Calculated properties

crystal	case	functional	remark	electron transfer upward from layer 1 to layer 2 [×10¹² cm⁻²]	electron transfer upward from layer 2 to layer 3 [×10¹² cm⁻²]
WSe₂/MoSe₂/WSe₂ van der Waals heterostructure with the bottom-to-top stacking sequence AbA/BcB/CaC	sites lettered from the bottom, anions in capitals, strained to a common lattice	r²SCAN+rVV10	not checked against measurements	2.42	0.46
a stack of WS2, MoS2 and WS2 (bottom to top) in AbA BcB CaC stacking	sites lettered from the bottom, anions in capitals, strained to a common lattice	r²SCAN+rVV10	not checked against measurements	2.59	0.77